Computed values

[r2SCAN ΔSCF on r2SCAN+rVV10 geometries] hydroxylated anatase TiO₂(001) surface (4.7 terminal OH/nm²), Cl atom (bonded to Si, and to Ti of the surface) of intact adsorbed SiH2Cl2, coverage 0.78 per nm² (remark: not checked against measurements; the real surface's full reconstruction is left out; partly dissociated, with a bond stretched by over 18%): Cl 2p3/2 core-electron binding energy shift (ΔCEBE) relative to Cl bound to Si in an isolated SiH₂Cl₂ molecule = -2.30 eV, Cl 2p3/2 CLS in the initial-state approximation, relative to Cl bonded to Si in isolated SiH₂Cl₂ molecules = -0.30 eV, final-state relaxation contribution to the Cl 2p3/2 chemical shift from chlorine bonded to silicon in the free SiH₂Cl₂ molecule = -2.00 eV
[HSE] 4H-SiC [P63mc], Pd on Si's site, 4H polytype, charge -1, spin 3/2, on the hexagonal site of Si, about C3v symmetry, nucleus: C with 4 Si at 1.88 to 1.89 Å, 4.77 Å from the atom with the most spin, mean of 3 alike: A(¹³C) principal value (smallest in magnitude) = 4.37 MHz, intermediate-magnitude principal value of the ¹³C hyperfine tensor = 4.45 MHz, largest-magnitude principal value of the ¹³C hyperfine tensor = 7.22 MHz, core polarisation term of the ¹³C isotropic HFCC = -0.80 MHz
[r2SCAN+rVV10 on rev-vdW-DF2 geometries] pristine (110) face of RuAl, ordered monolayer of the phosphonic acid C6H7O3P (R-PO(OH)2 → RPO3H* + ½ H2, R = phenyl) (remark: not checked against measurements; r2SCAN+rVV10's magnetism here may be an artefact; a small difference, which magnifies errors; at one density or more, a ring has leant over, and binds through its carbons): reaction energy per additional molecule as coverage goes from 3.19 to 3.99 nm⁻² (negative if favourable) = -1.4 eV
[r2SCAN+rVV10] HfS2 [P-3m1], 1T polytype, in shear on (0001) along [-1100], other stresses relaxed (remark: the indices depend on the axes' setting, which may be turned 180° about c from the usual one): gap between the layers (at 14% shear strain) = 3.230 Å, gap between the layers (at 17.5% shear strain) = 3.322 Å
[HSE06 on r2SCAN+rVV10 geometries] layered hexagonal AlN co-doped with 8.33 cat% Zn and 8.33 cat% Hf, held flat, clamped to the wurtzite phase's (0001) plane at -1% biaxial strain, one quasi-random Al40Zn4Hf4N48 cell (remark: not checked against measurements): ΔE_v (E_v minus that of the wurtzite film, anion-referenced) = 1.05 eV, CBM relative to the wurtzite film's CBM (anion-aligned) = 0.57 eV
[rev-vdW-DF2] hydroxylated hexagonal La2O3(0001), with 10.0 OH per nm², band of the bend of OH bonded to three La (mixed with the bend of OH bonded to Hf and two La; the 2nd highest in wavenumber of 4 such; 2 modes per cell) at the reacting site before the step O-H* + O-HfCl3* → (O)2HfCl2* + HCl (earlier: HfCl4 binds at O-H and loses Cl as HCl), 1.2 nm² cell (remark: such values missed their lab check in r2SCAN+rVV10; one of several forms of this termination): harmonic vibrational frequency (intensity-weighted average) = 620 cm^-1
[RPBE//rev-vdW-DF2] RhCl/Rh(100) (remark: the same calculation in rev-vdW-DF2 missed its lab check): formation energy (reference species: Rh(s), HCl(g), H₂(g)) = -0.40 eV
[r²SCAN] GaN (gallium(III) nitride), Sc_Ga–B_Ga pair, charge +1, Cs symmetry, local vibrational mode: the 4th highest of 8, mostly of atoms other than the defect's B, in a phonon gap (remark: its lab check passed, but had no case like this): vibrational frequency in the harmonic approximation = 502 cm^-1, harmonic frequency ω with nitrogen-15 substituted for one nitrogen-14 atom at a distance of 1.49 Å from the defect's boron = 494 cm^-1
[PBEsol ΔSCF on r2SCAN+rVV10 geometries] pristine (1̄11) facet of m-ZrO₂, Cl atom (bonded to Ti) of intact adsorbed TiCl4, coverage 0.75 per nm² (remark: its lab check passed, but had no case like this): Cl 2p3/2 BE (vs. E_vac of the adsorbate-free surface, one-point calibration to experiment) = 204.17 eV
[HSE06 on r2SCAN geometries] amorphous multicomponent oxide with In, Ga and Zn cations in a mole ratio of 1:4:1, O atom (bonded to 2 In and 1 Zn; 3.84 Å from the defect) at an O vacancy holding one H (charge -1; as H on metal; the missing O was bonded to 2 Ga and 1 Zn; nearest metals Zn at 1.6 Å, Ga at 1.7 Å, Ga at 1.9 Å, Ga at 3.2 Å and Ga at 3.2 Å) (remark: such values missed their lab check; a learned potential made the glass; metals trap two of the electrons, and in HSE06 such forms are almost never as stable as charge +1): ¹⁷O quadrupolar coupling constant C_Q = 5.89 MHz
[optB88-vdW//rev-vdW-DF2] HBr_ad on the Al₃Sc(111) facet terminated by both Al and Sc and already bearing Br adatoms at an areal density of 8.6 nm⁻², 1.16 nm² cell (remark: the same calculation in rev-vdW-DF2 missed its lab check on clean surfaces; an adsorbed state may be short-lived; it binds differently on the clean surface): E_ads − E_ads(clean surface), positive if weaker = 0.17 eV
[r2SCAN+rVV10 with HSE06 band edges] zinc-blende InSb [F-43m], Be on In's site, with the pure elements as reservoirs (remark: an unsure finite-size correction; not checked against measurements): formation energy (E_F = E_g/2) = 0.95 eV, stable charge state q at midgap E_F = -1 e
[r2SCAN+rVV10] single Sb atom on freestanding pristine monolayer ZrS₂ in the 1T phase, at its deepest site (remark: the spin state depends on the k-mesh): Hirshfeld spin moment of Sb = 1.74 Bohr magnetons, N↑ − N↓ = 3 Bohr magnetons
[r²SCAN] Ru in place of Al at the NiAl(110) / TaN(0001) (WC-type, Ta-terminated) coincidence interface, one solute atom per 1.51 nm², matched at 13:20 surface cells, rotated by 16.1°, TaN strained by 1.5% and -0.6% (remark: not checked against measurements; an idealized interface, with no sites tried inside the TaN; the host has moments that may be an artifact; the conductor would break within itself first): energy change on moving a substitutional solute atom from bulk NiAl to the TaN fracture surface = 0.08 eV
[HSE] Si dangling bond backed by two O and one Ge near the interface of SiO₂ on the (001) face of Ge, 1.1 Å into the amorphous SiO2 from interface 2, total charge +1, reaction: Si-H → bare Si + H in a nearby bond (remark: one path at one site in one model; a route with other bond changes is lower; more than one step, with one saddle converged; this method missed its lab check): transition-state total energy relative to the neutral passivated site plus a hole at the Ge valence-band top = 2.54 eV
[HSE06-D3(BJ)//r2SCAN+rVV10] hydrogen-terminated germanium (111) with one Ge-H bond per top-layer atom, etch step (*Ge)SiCl3 + H2O(g) → *GeH + SiCl3(OH)(g) (H2O breaking the last Si-Ge back bond), 1.25 nm² cell (remark: its k-points omit Γ, so the gap may be too wide): lowest unoccupied orbital energy ε_LUMO of the slab relative to E_vac (post-step, any volatile product removed) = -3.05 eV
[r²SCAN] amorphous In-Ga-Zn oxide (In:Ga:Zn = 4:1:1), O atom (bonded to 2 In and 1 Ga; 2.57 Å from the defect) at interstitial H (charge -1; as a hydroxyl; nearest metals In at 2.6 Å, In at 2.7 Å, In at 2.7 Å, In at 3.0 Å and In at 3.1 Å) (remark: not checked against measurements; a learned potential made the glass; it may ionize in a larger cell; metals trap two of the electrons, and in HSE06 such forms are almost never as stable as charge +1; without the cell's charged background, about 0.2 eV higher per unit of positive charge; with the core hole its sign may differ): initial-state O 1s binding energy relative to the average for oxygen in the defect-free film = -0.27 eV, ΔE_B(O 1s, initial state) with respect to the same site in the defect-free cell = -0.09 eV
[r2SCAN+rVV10] alpha-GeSe [Pnma], Ce on Ge's site: cerium Bader net charge at a total defect charge of +1 = 1.75 e
[DD-PBE0 on HSE06 geometries] GaAs (gallium(III) arsenide), Ga_As–B_Ga pair, charge +1, spin 1/2, about Cs symmetry, nucleus: Ga with 3 As at 2.44 to 2.47 Å and 1 Ga at 2.57 Å, 2.57 Å from the atom with the most spin, mean of 2 alike (remark: probably depends on the cell's size): site spin magnetisation (Voronoi-cell integration) = 0.123 electrons
[r2SCAN+rVV10] hydroxylated α-cristobalite SiO₂(101) (single silanols, 4.9 OH/nm²), band of the O-H stretch of weakly hydrogen-bonded OH bonded to Si (one mode per cell) at the reacting site after the step O-H* + SiMe3(NC4H8) → O-SiMe2(NC4H8)* + CH4, 1.6 nm² cell (remark: such values missed their lab check in r2SCAN+rVV10; the product may have lower forms): vibrational frequency in the harmonic approximation = 3709 cm^-1, harmonic freq. (deuterated, H → D) = 2702 cm^-1
[r²SCAN] an O vacancy with added N near the interface of amorphous ZrO2 on amorphous Al2O3, 0.1 Å into the amorphous Al2O3 from interface 1 (remark: one site in one model; a nearby site is lower; a lower state of another sort isn't counted; not checked against measurements): energy released on binding a free N atom, with the defect in charge state 0 both before and after = 6.61 eV
[RPBE//r2SCAN+rVV10] clean a-Al₂O₃ surface, etch step *AlBr + HBr(g) → *AlBr-Br + H (on 1 Br) (HBr splitting its H-Br bond; once the site has reacted with 1 HBr), at a site with one Al that starts bonded to O at 1.71, O at 1.79, O at 1.82 and Br at 2.27 Å, 1.11 nm² cell (remark: not checked against measurements; one patch of a glass that a learned potential made; other bonds change too; the product isn't quite the equation's): energy change on forming the product from the separated reactants = -0.09 eV
[PBE0-D3(BJ)//ωB97X-D3(BJ)] the reactant complex of the gas-phase oxygen transfer Ir(EtCp)(CO) + N2O → IrO(EtCp)(CO) + N2, triplet (remark: not checked against measurements; strong spin-orbit coupling is left out): enthalpy relative to the separated reactants at 298 K = -26.8 kJ/mol
[PBE0-D3(BJ)/SMD//B3LYP-D4] the aqueous cleavage of the In-P bond of In(OH)2(H2O)-PH2 (a cluster model of InP) by OH⁻, no further explicit waters, etchant at 1 mol/L, hydrolysis (remark: this method missed its lab check; in ωB97M-V/SMD it lies below a neighboring minimum, so is no barrier from that side; includes the metal's uptake of water; the metal may hold too few waters; with so few waters the separated reactants lie too high, so the etchant seems too reactive): TS2 free energy referenced to the free reactants (H-transfer step, T = 25 °C) = 11.6 kJ/mol
[r2SCAN+rVV10] ZrSSe/SnSe₂ stack with the upper layer slid 5/6 of the long diagonal away from AbC CbA stacking, ZrSSe uppermost in Se-Zr-S order from the bottom, sites lettered from the bottom, anions in capitals, strained to a common lattice, AbC AcB is at 1/3 (remark: not checked against measurements): E − E(AbC AcB) = 38.12 meV per unit cell, vertical separation between the closest atomic planes of neighboring layers = 3.494 Å, potential step (top vacuum minus bottom vacuum) = 3.3 mV
[HSE] AlN (aluminum nitride), O_N–O_N pair, charge +1, spin 1/2, about Cs symmetry, nucleus: O with 4 Al at 1.87 to 2.00 Å, part of the defect, 2.0 Å from the atom with the most spin, mean of 2 alike (remark: this charge is never the stable one): ¹⁷O A-tensor eigenvalue of smallest magnitude = -170 MHz, ¹⁷O principal hyperfine coupling constant (middle by magnitude) = -171 MHz, ¹⁷O HFC principal value A_ii (greatest in magnitude) = -199 MHz, core spin-polarisation contribution to A_iso(¹⁷O) = 4.36 MHz
[ωB97M-V/C-PCM//B3LYP-D4 with no outer waters] the aqueous equilibrium [Zr(C5H7O2)(OH)3(H2O)] + C5H8O2 ⇌ [Zr(C5H7O2)2(OH)2] + 2 H2O, ligand, in any protonation state: acetylacetonate (remark: not checked against measurements, and ωB97M-V/SMD's mean absolute error on binding constants is 9.3 log units): log10 equilibrium constant (25 °C) = 6.2
[optB88-vdW//rev-vdW-DF2] reaction 3 AlH3(N(CH3)3)(g) + WF6(g) → W(s) + 3 AlHF2(g) + 3 N(CH3)3(g) + 3 H2(g) (remark: this method missed its lab check, putting depositions too far uphill): reaction energy (electronic) = -3.57 eV, free energy change of the reaction at 200 °C, 1 bar of each gas = -7.24 eV, free energy change of the reaction at 300 °C, 1 bar of each gas = -7.94 eV, free energy change of the reaction at 400 °C, 1 bar of each gas = -8.64 eV
[RPBE//r2SCAN+rVV10] Ni(111) with an adatom, reaction NiCl2(PMe3)* → NiCl2(PMe3)(g) at the added Ni atom (originally bonded to 3 Ni), 1.30 nm² cell (remark: not checked against measurements; a state may be metastable; a structure isn't fully relaxed; another spin state is close in energy): desorption energy (E_des) of the etch product = 1.30 eV
[ωB97M-V/SMD//B3LYP-D4] intermediate in the aqueous cleavage of the Si-O bond of Si(CH3)(OH)2-OSiH3 (a cluster model of a low-k organosilicate) by water (helped by acetic acid), 3 further explicit waters, etchant at 1 mol/L, associative path; at this point: adduct: Wiberg bond index of the Si–O bond to the leaving group = 0.54, IAO net charge q(Si) of the central atom = 1.77 e, IAO partial charge of the leaving oxygen atom = -1.00 e
[r2SCAN+rVV10] Hf(NMe2)4 adsorbed on diamond(111), with one H on each top C atom, coverage 1.14 per nm², intact: shortest nonbonded H···H distance between adsorbate and surface = 2.23 Å, largest change in hafnium-nitrogen bond length on adsorption = 0.016 Å
[rev-vdW-DF2] clean Ru(0001), band of the rock of CH3 bonded to N (mixed with the antisymmetric N-C stretch of CH3 bonded to N; the 3rd highest in wavenumber of 3 such; 2 modes per cell) at the reacting site before the step NMe2* → MeN=CH2* + H* (earlier: NMe2 is adsorbed alone), 1.0 nm² cell (remark: not checked against measurements): IR intensity per cell with the field normal to the surface = 0.0 km/mol